r2SCAN+rVV10 predicts that the etch step (*Sb)2GaF → the surface without it + GaF(g) (GaF leaving; once the site has reacted with 1 HF) on bare GaSb(110) (1.58 nm² cell) (remark: it's only for a move to another site; the saddle may be that of another motion) has a Ga-Sb interatomic distance at the saddle point, shorter of two bonds the reaction breaks of 2.76 angstrom, a Ga–Sb distance at the saddle point, longer of two bonds broken by the reaction of 2.77 angstrom and a ν_imag of the transition state (lower bound) of 57 cm^-1.